CaBiSbTiO6 in R3 by RPA@r2SCAN (remark: doubtful: the cell and its end members may not have kept one structure) -> mixing energy relative to CaBi₂TiO₆ and CaSb₂TiO₆ in the R3 structure 32.66 meV per atom